Calculated properties

[DFT (PBEsol)] TiNi4Al5 (P4/mmm), (110) surface, 8.1 Å film: work function φ = 4.61 eV
[DFT (PBEsol)] Al5Ni2RhRu2 (P4mm), (110) surface, 4.2 Å thick: work function φ = 4.83 eV
[DFT-LDA] arsenic telluride, Cl replacing Te (3-fold site) in a sheet, 8.33% Cl substitution (remark: doubtful): work function φ = 4.71 eV
[optB88-vdW] GaHf6P2 (P-62m), (10-10) surface, 12.3 Å thick: work function φ = 3.90 eV